Calculated properties

## single Bi adatom at a densely packed step edge of Nb(110)
transition-state theory on PBEsol results
remark: the same calculation in r2SCAN+rVV10 missed its lab check on barriers; the prefactor is assumed, and may be tenfold off
interlayer mass-transport rate per path, exchange mechanism, downward, at 25 °C: 0.013 s⁻¹
interlayer mass-transport rate per path, exchange mechanism, downward, at 100 °C: 8.0 s⁻¹
interlayer mass-transport rate per path, exchange mechanism, downward, at 250 °C: 13000 s⁻¹
interlayer mass-transport rate per path, exchange mechanism, downward, at 400 °C: 750000 s⁻¹

## the aqueous cleavage of the Si-O bond of Si(CH3)(OH)2-OSiH3 (a cluster model of a low-k organosilicate) by H2O2 (keeping its O-O bond), 3 further explicit waters, etchant at 1 mol/L, associative path
PBE0-D3(BJ)/SMD//B3LYP-D4 results
remark: this method missed its lab check
Gibbs energy of activation at 25 °C taken as the largest increase from the reactants or any preceding minimum: 96.4 kJ mol⁻¹
decadic logarithm of the Eyring–Polanyi rate per bond in s⁻¹ at 25 °C with etchant at 1 mol dm⁻³: -4.1

## amorphous In-Zn-O with In:Zn = 1:2, Zn atom (bonded to 5 O; to 4 O without the defect; 3.92 Å from the defect) at an O vacancy (charge 0; the missing O was bonded to 1 In and 3 Zn; nearest metals Zn at 1.7 Å, Zn at 1.8 Å, In at 2.2 Å, Zn at 2.7 Å and In at 3.0 Å)
r2SCAN results
remark: not checked against measurements; a learned potential made the glass; it may ionize in a larger cell; includes a lasting rearrangement of the glass; with the core hole its sign may differ
initial-state contribution to the Zn 1s binding energy shift from the average over Zn atoms in the defect-free film: -0.46 eV
initial-state zinc 1s core-electron binding energy minus that of the same atom without the defect: -0.22 eV

## gaseous Rh(Me-amd)2, name: bis(N,N'-dimethylacetamidinato)rhodium
binary-encounter-Bethe (BEB) theory on G0W0 levels//ωB97X-D3(BJ) results
remark: not checked against measurements
⟨σ_ion v⟩ for Maxwellian electrons at kT_e = 2 eV: 3e-15 m³/s
⟨σ_ion v⟩ for Maxwellian electrons at kT_e = 3 eV: 1.6e-14 m³/s
⟨σ_ion v⟩ for Maxwellian electrons at kT_e = 5 eV: 7.5e-14 m³/s
⟨σ_ion v⟩ for Maxwellian electrons at kT_e = 10 eV: 3.2e-13 m³/s

## SiH₃Cl* → SiH₂Cl* + H* on Si-terminated IrSi(011) (b < a < c) with 10.2 F nm⁻² preadsorbed, lateral cell area: 1.57 nm²
harmonic transition-state theory on optB88-vdW//rev-vdW-DF2 results
remark: the same calculation in rev-vdW-DF2 missed its lab check on clean surfaces' barriers; the surface itself rearranges; the layer rearranges into a lower form than its reference; an adsorbed state may be short-lived; it may split as it lands; the layer has a lower arrangement that the search missed; the saddle has no imaginary mode on a rigid slab; counts from the reactant's rearranged layer; the top may be too high, as its layer is in a higher form than the reactant's; the search may have missed a lower arrangement of the layer; may include a further rebuilding of the surface; DFT didn't follow the whole path; may be too fast, as any rise to the separated fragments isn't counted
log10 of the forward rate coefficient in s⁻¹ at 200 °C: 6.5
log10 of the forward rate coefficient in s⁻¹ at 300 °C: 7.4
log10 of the forward rate coefficient in s⁻¹ at 400 °C: 8.1

## TiI₄ adsorbed on Al-terminated Al₃Ti(110) precovered with 6.4 I per nm², lateral cell area: 1.4 nm²
RPBE//rev-vdW-DF2 results
remark: the same calculation in rev-vdW-DF2 missed its lab check on clean surfaces; the layer has a lower arrangement that the search missed
adsorption energy (negative values indicate binding): 0.30 eV

## α-cristobalite SiO₂(101) with 4.9 Q³ silanols/nm², O atom (in C2CoNO3; bonded to C; one of 2 alike) of the adsorbed product of the step Co(CO)3(NO) → Co(CO)2(NO)* + CO, areal coverage of 0.61 per square nanometer
PBEsol ΔSCF on r2SCAN+rVV10 geometries results
remark: its lab check passed, but had no case like this; the product may have lower forms
binding energy Eb of the oxygen 1s level with respect to the vacuum level of the surface without adsorbates (calibrated to one measured line): 539.05 eV
O 1s relative binding energy (substrate line set to zero): 1.11 eV

## o-Hf₀.₅Zr₀.₅O₂(100)/a-SiO₂ heterostructure, O vacancy with added H (charge +1; 0.4 Å into the orthorhombic Hf0.5Zr0.5O2 from the interface; nearest its centre are H at 0.0 Å, Hf at 2.0 Å and Zr at 2.0 Å) in a stack
PBEsol on HSE06 geometries results
remark: atoms' shifts narrowly missed their lab check; one small model of the interface; the alloy is an ordered stand-in; includes a wider rearrangement of the stack
initial-state O 1s BE with the defect minus that without it, for one atom 2.8 Å from the defect center: 0.46 eV
initial-state O 1s BE with the defect minus that without it, for one atom 2.9 Å from the defect center: 0.25 eV
initial-state O 1s BE with the defect minus that without it, for one atom 3.0 Å from the defect center: 0.28 eV
initial-state O 1s BE with the defect minus that without it, for one atom 3.1 Å from the defect center: 0.43 eV
initial-state O 1s BE with the defect minus that without it, for one atom 3.2 Å from the defect center: 0.40 eV
initial-state O 1s BE with the defect minus that without it, for one atom 3.4 Å from the defect center: 0.24 eV

## ZrO₂ glass, reaction Zr-O + CH3OH → Zr-OCH3 + H-O of one molecule with one Zr-O bond, before the molecule arrives at one representative 2.05 Å Zr–O bond, attacked Zr coordinated by 6 O, leaving O by 3 Zr at 99° and 125° to that bond
r2SCAN+rVV10 results
remark: a learned potential made the glass
Bader effective charge of the Zr being attacked: 2.68 e
partial charge (Bader) on the leaving O: -1.32 e

## N on O's site with added H near the interface of amorphous Al2O3 on β-Ga2O3(-201), 3.3 Å on the β-Ga₂O₃ side of interface 1
HISS results
remark: one site in one model; shallow levels aren't counted; the passivant doesn't stay bonded at the defect; includes a wider rearrangement of the stack; a more oxidized form may be more stable; a charge that is stable in HSE06 wasn't tried in r2SCAN; its depth differs with its charge
stable charge with the Fermi level at the VBM of β-Ga₂O₃: 6 e
stable charge with the Fermi level at the CBM of β-Ga₂O₃: 0.00 e

## amorphous In-Zn oxide (In:Zn = 1:5), mean spectrum of 8 random O atoms, defect-free, quenched sample 3, 1 eV broadening, energy scale calibrated to ZnO's measured peak
r2SCAN with a full core hole results
remark: such values missed their lab check; a learned potential made the glass
onset energy of the oxygen K-edge NEXAFS spectrum at the 0.25 Mb level: 531.89 eV
center of mass of the O K-edge XAS spectrum between 528 and 548 eV: 538.61 eV
X-ray absorption peak energy Ep (O K edge, 1st of 2 peaks): 533.9 eV
O K-edge XAS peak position (peak 2 of 2): 537.3 eV

## Al vacancy near the interface of pseudomorphic Al₀.₂₅Ga₀.₇₅N on GaN(0001), interface 1 (Ga-polar (0001) GaN vs Al₀.₂₅Ga₀.₇₅N), 4.2 Å into Al₀.₂₅Ga₀.₇₅N, 4 N nearest neighbours
HSE06 results
remark: one site in one model
net magnetic moment (spin only) in charge state -1: 2 μB
minimum N–N distance across the vacancy (q = -1): 3.43 Å
largest Hirshfeld atomic magnetic moment, on N, in charge state -1: 0.74 μB

## amorphous SiO2 between TiN(001) electrodes with 1.7 more O per nm², N vacancy (in the electrode's outer plane; nearest its centre are Ti at 2.2 Å, Ti at 2.3 Å and Ti at 2.3 Å) in a stack
PBEsol on r2SCAN geometries results
remark: atoms' shifts narrowly missed their lab check; one small model of the interface
initial-state Ti 2p BE with the defect minus that without it, for one atom 2.2 Å from the defect center: -0.22 eV
mean initial-state Ti 2p core-electron binding energy shift (ΔCEBE) induced by the defect on 4 atoms lying 2.3 Å from its centre: -0.29 eV
defect-induced chemical shift of the nitrogen 1s binding energy (initial state, one atom, lower-valued of 2 environments at 2.9 Å from the defect centre): -0.02 eV
mean initial-state N 1s core-level shift (CLS) in binding energy due to the defect for 2 atoms at 2.9 Å from its centre (higher in value of 2 inequivalent sets there): 0.08 eV
defect-induced N 1s core-level binding energy shift (initial-state approximation, mean of 4 atoms at 3.0 Å from the defect centre, lower-valued of 2 groups there): -0.01 eV
initial-state N 1s core-level shift (CLS) in binding energy due to the defect for a single atom at 3.0 Å from its centre (higher in value of 2 inequivalent sites there): 0.22 eV

## diamond cubic silicon, Pd(Si)–Hᵢ center, most stable configuration of each charge state
DD-r2SCAN results
remark: the spin is unsure
lowest principal value of the elastic dipole tensor for q = -1, EF = E_VBM (positive = expansive): -10.5 eV
intermediate principal value of the elastic dipole tensor (positive = expansive) for charge state -1, Fermi level at the VBM: 3.5 eV
largest elastic dipole eigenvalue at charge -1, Fermi energy at the valence-band maximum (positive if the lattice expands): 7.3 eV

## IrF₆* → IrF₅* + F* on Ir(211) precovered with 11.0 F/nm², lateral cell area: 1.09 nm²
harmonic transition-state theory on r2SCAN+rVV10//rev-vdW-DF2 results
remark: the same calculation in rev-vdW-DF2 missed its lab check on clean surfaces' barriers; the barrier may be too high, as the path starts above the reactants' lowest state; the layer rearranges into a higher form than its reference, and a lower one may exist; a lower path, on which other bonds change too, may exist; may be too fast, as any rise to the separated fragments isn't counted
log10 of the reactive uptake coefficient at 300 °C, excluding site blocking by the layer: -1.7

## Si dangling bond backed by three Si atoms near the interface of SiO₂ on Si₀.₇₅Ge₀.₂₅(001) under strain to Si, 0.8 Å into the Si0.75Ge0.25 from interface 2, total charge 0, reaction: Si-F → bare Si + F in a nearby bond
HISS + transition-state theory with a kT/h prefactor results
remark: one path at one site in one model; the bonds that change differ from those named; the products have a lower arrangement; not checked against measurements
decimal log of the backward reaction rate in 1/s at 125 °C: 10.6
decimal log of the backward reaction rate in 1/s at 400 °C: 11.8

## thermal ALD of Ni2Al3 on Al-terminated Ni2Al3(10-11) from Ni(acac)2, then AlI3, then H2, doses: 10 Pa for 2 s then 100 Pa for 10 s then 100 Pa for 10 s, with 5 s purges, acac: acetylacetonate
a mean-field microkinetic model on r2SCAN+rVV10//rev-vdW-DF2 (worse than guessing on published processes) results
remark: this model missed its lab check; the precursor already loosens a ligand as it lands; the model has no sink for the precursor's carbon, so any that stays limits growth; saturation is unsure, as dense layers rebuild the surface; no growth of Ni2Al3, with solid Al2O3 favoured; that may be false, as this functional puts deposition too far uphill; not yet steady
net growth per cycle of aluminum at a deposition temperature of 400 °C: -0.010 atoms/nm²
net growth per cycle of nickel at a deposition temperature of 400 °C: -0.0061 atoms/nm²

## amorphous Ga2O3, O atom (neighbours Ga at 1.83 Å (which has 5 O), Ga at 1.92 Å (5 O), Ga at 1.93 Å (5 O); 2.35 Å from the defect) at interstitial H (charge -1; as H on metal; nearest metals Ga at 1.6 Å, Ga at 2.0 Å, Ga at 2.7 Å, Ga at 2.9 Å and Ga at 2.9 Å)
HSE06 on r2SCAN geometries results
remark: such values missed their lab check; a learned potential made the glass; usually not the lowest form at this charge
electric quadrupole coupling constant C_Q of the O-17 nucleus: 5.50 MHz
EFG asymmetry parameter η: 0.17

## zincblende silicon carbide, C(Si)–V(Si) center, most stable configuration of each charge state
HSE06 results
remark: the spin is unsure; not checked against measurements
lowest principal value of the elastic dipole tensor for q = -1, EF = E_VBM (positive = expansive): -14.5 eV
intermediate principal value of the elastic dipole tensor (positive = expansive) for charge state -1, Fermi level at the VBM: -12.4 eV
largest elastic dipole eigenvalue at charge -1, Fermi energy at the valence-band maximum (positive if the lattice expands): -6.0 eV

## Ni_i in a-SiBCN:H (8% H), EF at midgap
r2SCAN+rVV10 on r2SCAN geometries results
remark: not checked against measurements; the glass is a bond-switching model; the guest binds to a flaw of the glass in some cells
thermodynamically stable charge state: 0.00 e

## hydroxylated hexagonal La₂O₃(0001) at a coverage of 10.0 OH per nm², reaction OH* + H2S → SH* + H2O (surface group's replacement), lateral cell area of 1.20 nm²
RPBE//r2SCAN+rVV10 results
remark: not checked against measurements; the product isn't quite the equation's
reaction energy from separated reactants to separated products: -0.12 eV
E(adsorbed products) − E(separated reactants), before desorption: -0.14 eV
ΔE_des of the gaseous product: 0.02 eV

## HfZrO4 [Pc], W on Hf's site next to interstitial H, polar orthorhombic phase, Hf and Zr in alternate (001) planes, charge -2, spin 1/2, about C1 symmetry, nucleus: Zr with 7 O at 2.05 to 2.22 Å, 3.44 Å from the atom with the most spin
HSE06 results
remark: hardly checked against measurements for such a metal; the isotropic part is numerically unsure by about 3 MHz; the isotropic part lacks core polarization
smallest-magnitude principal value of the ⁹¹Zr hyperfine tensor: -9.17 MHz
zirconium-91 principal hyperfine coupling (intermediate in magnitude): -10.2 MHz
largest-magnitude principal value of the ⁹¹Zr hyperfine tensor: -11.3 MHz

## net reaction Ni(CO)₄(gas) + 4 O₃(gas) → Ni(solid) + 4 CO₂(gas) + 4 O₂(gas)
ωB97M-V with measured sublimation enthalpies results
remark: this method missed its lab check
reaction enthalpy ΔH at T = 298 K: -18.38 eV

## wurtzite aluminum nitride [P6₃mc, hexagonal], C(N), q = +5, off-site relaxation to a geometry resembling C_i + neighboring vacancy
HSE06 results
remark: the force constants are rough
k_stretch(C–N) for the N closest to C among those adjacent to it or to its initial site: 92.7 eV/Å²
k_stretch(C–Al) for the Al closest to C among those adjacent to it or to its initial site: 8.2 eV/Å²
C–Al stretching force constant for the 2nd nearest Al atom among the neighbors of C and of its initial site: 3.4 eV/Å²
stretching constant k(C–Al) for the 3rd–4th nearest Al among atoms neighboring C or its starting site: -0.2 eV/Å²
stretching constant k(C–Al) for the 5th nearest Al among atoms neighboring C or its starting site: 0.2 eV/Å²